DFT results

## MgSeO<sub>4</sub> (I-4, no. 82), sulfur at the selenium position, 1 out of 8
GW (G0W0@r2SCAN) results
calculated width of the largest electronic gap close to E<sub>F</sub>: 8.220 eV
calculated E<sub>gap</sub> (HOMO-LUMO): 8.220 eV

## KHg<sub>2</sub>AlS<sub>4</sub> (I222, no. 23), neutral mercury on the aluminum site, 32-atom simulation cell
HSE06 results
calculated width of the largest electronic gap close to E<sub>F</sub>: 1.800 eV
calculated E<sub>gap</sub> (HOMO-LUMO): 0.242 eV
net spin magnetisation per cell: 1 μ_B
maximum spin magnetic moment on a single atom: 0.134 μ_B

## AgIn3P2Te2 (P-4m2), Ge substituting for P, 1 in 8
HSE06 results
calculated width of the largest electronic gap close to E<sub>F</sub>: 0.627 eV
calculated E<sub>gap</sub> (HOMO-LUMO): 0.000 eV

## CsAcS2 (R-3m)
HSE06 results
calculated width of the largest electronic gap close to E<sub>F</sub>: 3.590 eV
calculated E<sub>gap</sub> (HOMO-LUMO): 3.590 eV